{"formula": "the reaction Zn(C2H5)* + H* → Zn* + C2H6* on Ir(111)", "xc": "harmonic transition-state theory on RPBE//rev-vdW-DF2", "log10 of the forward rate constant in s⁻¹ at 200 °C, per site at unit coverages": -0.3, "log10 of the forward rate constant in s⁻¹ at 300 °C, per site at unit coverages": 1.9, "log10 of the forward rate constant in s⁻¹ at 400 °C, per site at unit coverages": 3.4, "log10(k_rev/s⁻¹) at 300 °C, per site at unit coverages": 2.9}
{"formula": "dissociation of adsorbed HCOOH into adsorbed COOH and H on Ru(0001) at an EtCp precoverage of 1.3 nm⁻²", "case": "1.59 nm² cell", "xc": "harmonic transition-state theory on optB88-vdW//rev-vdW-DF2", "remark": "the same calculation in rev-vdW-DF2 missed its lab check on clean surfaces' barriers", "log10(kf/s⁻¹) at 200 °C": 10.4, "log10(kf/s⁻¹) at 300 °C": 10.7, "log10(kf/s⁻¹) at 400 °C": 10.9, "log10(k_rev/s⁻¹) at 300 °C, per site at unit coverages": 3.3}
{"formula": "dissociation of adsorbed MoO2I2 into adsorbed MoO2I and I on Mo(110)", "xc": "harmonic transition-state theory on rev-vdW-DF2", "remark": "this method missed its lab check on barriers; it probably has a faster way to split", "log10(kf/s⁻¹) at 200 °C": 9.0, "log10(kf/s⁻¹) at 300 °C": 9.6, "log10(kf/s⁻¹) at 400 °C": 10.1, "common logarithm of the reaction probability per molecule striking the surface from the gas at 300 °C": 0.0}
{"formula": "NH2* + O* reaction yielding NH* + OH* on the Si-terminated (021) face of TiSi2 in the C49 structure (axis convention a < c < b)", "xc": "harmonic transition-state theory on optB88-vdW//rev-vdW-DF2", "remark": "the same calculation in rev-vdW-DF2 missed its lab check on barriers", "log10 of the forward rate constant in s⁻¹ at 200 °C, per site at unit coverages": 4.8, "log10 of the forward rate constant in s⁻¹ at 300 °C, per site at unit coverages": 6.1, "log10 of the forward rate constant in s⁻¹ at 400 °C, per site at unit coverages": 7.1, "log10(k_rev/s⁻¹) at 300 °C, per site at unit coverages": 10.5}
{"formula": "step in which adsorbed H2O and adsorbed F react to give adsorbed HF and adsorbed OH on Rh(111)", "xc": "harmonic transition-state theory on optB88-vdW//rev-vdW-DF2", "remark": "the same calculation in rev-vdW-DF2 missed its lab check on barriers; a lower minimum lies just before the saddle", "log10 of the forward rate constant in s⁻¹ at 200 °C, per site at unit coverages": 11.3, "log10 of the forward rate constant in s⁻¹ at 300 °C, per site at unit coverages": 11.6, "log10 of the forward rate constant in s⁻¹ at 400 °C, per site at unit coverages": 11.8}
{"formula": "*SiH3OC(CF3)(CHC(CF3)(O)) dissociation to *hfac + *SiH3 on Cu(111)", "case": "hfac: hexafluoroacetylacetonate", "xc": "harmonic transition-state theory on RPBE//rev-vdW-DF2", "remark": "it probably has a faster way to split; the reactant is unbound in this method, so this means little", "log10(kf/s⁻¹) at 200 °C": 13.0, "log10(kf/s⁻¹) at 300 °C": 13.1, "log10(kf/s⁻¹) at 400 °C": 13.1}
{"formula": "dissociation step *CH2NH2 → *CH2 + *NH2 on the (110) facet of IrAl terminated by both Al and Ir", "xc": "harmonic transition-state theory on rev-vdW-DF2", "remark": "this method missed its lab check on barriers", "log10(kf/s⁻¹) at 200 °C": 2.0, "log10(kf/s⁻¹) at 300 °C": 4.0, "log10(kf/s⁻¹) at 400 °C": 5.4, "log10(k_rev/s⁻¹) at 300 °C, per site at unit coverages": 4.4}
{"formula": "reaction Co(tmeda)Cl2* → CoCl2* + tmeda* on Co(0001)", "case": "tmeda: tetramethylethylenediamine", "xc": "harmonic transition-state theory on r2SCAN+rVV10//rev-vdW-DF2", "remark": "the same calculation in rev-vdW-DF2 missed its lab check on barriers; a bond is so stretched that an adsorbate may be little more than its pieces; a lower path, on which other bonds change too, may exist; the barrier may be far too high, as the path may not begin at the reactant's lowest pose; it probably has a faster way to split; only an estimate, as no saddle converged", "log10(kf/s⁻¹) at 200 °C": -8.3, "log10(kf/s⁻¹) at 300 °C": -4.8, "log10(kf/s⁻¹) at 400 °C": -2.3}
{"formula": "the reaction MoO2Br2* + SiH3* → MoO2Br* + SiH3Br* on Si-terminated hexagonal MoSi2(10-11)", "xc": "harmonic transition-state theory on r2SCAN+rVV10//rev-vdW-DF2", "remark": "the same calculation in rev-vdW-DF2 missed its lab check on barriers", "log10 of the forward rate constant in s⁻¹ at 200 °C, per site at unit coverages": -6.0, "log10 of the forward rate constant in s⁻¹ at 300 °C, per site at unit coverages": -2.7, "log10 of the forward rate constant in s⁻¹ at 400 °C, per site at unit coverages": -0.3, "log10(k_rev/s⁻¹) at 300 °C, per site at unit coverages": 3.4}
{"formula": "reaction Al(dmap)I* → AlI* + dmap* on Al/Ni-terminated NiAl(110)", "case": "dmap: 1-dimethylamino-2-propoxide", "xc": "harmonic transition-state theory on RPBE//rev-vdW-DF2", "log10(kf/s⁻¹) at 200 °C": -4.5, "log10(kf/s⁻¹) at 300 °C": -1.4, "log10(kf/s⁻¹) at 400 °C": 0.8, "log10(k_rev/s⁻¹) at 300 °C, per site at unit coverages": 7.3}
{"formula": "step in which adsorbed WOCl4 and adsorbed Al react to give adsorbed WOCl3 and adsorbed AlCl on W(110)", "xc": "harmonic transition-state theory on rev-vdW-DF2", "remark": "this method missed its lab check on barriers; the barrier may be too low, as DFT didn't follow the whole path", "log10 of the forward rate constant in s⁻¹ at 200 °C, per site at unit coverages": 11.4, "log10 of the forward rate constant in s⁻¹ at 300 °C, per site at unit coverages": 11.7, "log10 of the forward rate constant in s⁻¹ at 400 °C, per site at unit coverages": 11.9, "log10(k_rev/s⁻¹) at 300 °C, per site at unit coverages": 1.7}
{"formula": "CH2OH* → HCHO* + H* on the Si-terminated NiSi2(111) surface", "xc": "harmonic transition-state theory on r2SCAN+rVV10//rev-vdW-DF2", "remark": "the same calculation in rev-vdW-DF2 missed its lab check on barriers", "log10(kf/s⁻¹) at 200 °C": 2.0, "log10(kf/s⁻¹) at 300 °C": 3.7, "log10(kf/s⁻¹) at 400 °C": 4.9, "log10(k_rev/s⁻¹) at 300 °C, per site at unit coverages": 1.4}
{"formula": "the reaction Al(C2H5)2* + RuCl2(CO)3* → Al(C2H5)2Cl* + RuCl(CO)3* on Al-terminated RuAl(100)", "xc": "harmonic transition-state theory on rev-vdW-DF2", "remark": "this method missed its lab check on barriers; close to its periodic image, so may depend on the cell's size; no saddle, as the path falls straight to the products", "log10 of the forward rate constant in s⁻¹ at 200 °C, per site at unit coverages": 7.5, "log10 of the forward rate constant in s⁻¹ at 300 °C, per site at unit coverages": 8.0, "log10 of the forward rate constant in s⁻¹ at 400 °C, per site at unit coverages": 8.4, "log10(k_rev/s⁻¹) at 300 °C, per site at unit coverages": -2.1}
{"formula": "AlH(N(CH3)2)* → AlH* + N(CH3)2* on the Al-terminated Al3Ti(110) surface", "xc": "harmonic transition-state theory on rev-vdW-DF2", "remark": "this method missed its lab check on barriers", "log10(kf/s⁻¹) at 200 °C": 4.8, "log10(kf/s⁻¹) at 300 °C": 6.3, "log10(kf/s⁻¹) at 400 °C": 7.4, "log10(k_rev/s⁻¹) at 300 °C, per site at unit coverages": 8.4}
{"formula": "CH2CH* → C2H2* + H* on the Si-terminated Mo3Si(110) surface", "xc": "harmonic transition-state theory on r2SCAN+rVV10//rev-vdW-DF2", "remark": "the same calculation in rev-vdW-DF2 missed its lab check on barriers", "log10(kf/s⁻¹) at 200 °C": 6.3, "log10(kf/s⁻¹) at 300 °C": 7.5, "log10(kf/s⁻¹) at 400 °C": 8.3, "log10(k_rev/s⁻¹) at 300 °C, per site at unit coverages": 9.6}
{"formula": "reaction acac* → CH3C(O)CHC(CH2)O* + H* on Al-terminated θ-CuAl2(001)", "case": "acac: acetylacetonate", "xc": "harmonic transition-state theory on optB88-vdW//rev-vdW-DF2", "remark": "the same calculation in rev-vdW-DF2 missed its lab check on barriers; the surface itself rearranges", "log10(kf/s⁻¹) at 200 °C": 2.8, "log10(kf/s⁻¹) at 300 °C": 4.5, "log10(kf/s⁻¹) at 400 °C": 5.7, "log10(k_rev/s⁻¹) at 300 °C, per site at unit coverages": 3.3}